Simulation summary

At the PBEsol on rescaled r2SCAN geometries level, the point defect Ar_i in RuO2 (P42/mnm, tetragonal) (favoured position for Ar, neighbours 7 O and 1 Ru, strong Ru relaxation off the ideal lattice, isolated Ar atom as reference) (remark: not checked against measurements; run without spin, though r2SCAN would give the crystal moments; the small cell strains the interstitial, raising its energy) shows a solution energy (without zero-point energy) of 8.19 eV and a solution energy (with zero-point energy from r2SCAN) of 8.25 eV.
According to DFT (r2SCAN), the point defect Mo_Si in TiSi2 (Cmcm, orthorhombic) (most stable of the symmetry-inequivalent sites) (remark: not checked against measurements) has a solution energy (against bulk Mo and bulk Si) of 1.30 eV.